[r2SCAN] Zr₂IrAs in P2₁/m, no. 11: Fermi-level density of states g(EF) in the presence of SOC = 0.56 per eV per atom
[r²SCAN+rVV10] Cs₂TeBr in Cmcm, no. 63: heat of formation = -1.45 eV per atom